Calculated properties

Si [Fd-3m], ordered alloy with C on 1 of 8 Si sites, neutral Si7C cell of symmetry P-43m, in shear on (111) along [11-2], other stresses relaxed by DFT-r2SCAN => minimum Si–Si distance at maximum stress among atoms that are neighbors in the unstrained crystal 2.3 Å, length of the longest original Si–Si bond at the stress maximum 2.45 Å, shortest Si–C bond length at peak stress among bonds present in the unstrained crystal 1.96 Å, length of the longest original Si–C bond at the stress maximum 2.01 Å
(116) symmetric tilt boundary with tilt axis [1-10] in C11b WSi2 by DFT-r2SCAN => minimum Si–Si separation 2.44 Å, min. Si-W interatomic distance, d_min 2.50 Å, minimum W–W separation 2.70 Å
cobalt disilicide [Fm-3m, no. 225], C1 (fluorite) structure, fully relaxed tensile deformation in the [111] direction by DFT-r2SCAN (remark: the structure may change to another form before the highest stress; past the first instability in r2SCAN) => minimum Si–Si distance at maximum stress among atoms that are neighbors in the unstrained crystal 2.53 Å, length of the longest original Si–Si bond at the stress maximum 3.26 Å, shortest Co–Si bond length at peak stress among bonds present in the unstrained crystal 2.39 Å, length of the longest original Co–Si bond at the stress maximum 2.79 Å
titanium disilicide [Fddd, no. 70], C54 phase, b < a < c, (001)[100] shear, all other stress components relaxed by DFT-r2SCAN => minimum Si–Si distance at maximum stress among atoms that are neighbors in the unstrained crystal 2.44 Å, length of the longest original Si–Si bond at the stress maximum 2.79 Å, shortest Ti–Si bond length at peak stress among bonds present in the unstrained crystal 2.6 Å, length of the longest original Ti–Si bond at the stress maximum 2.74 Å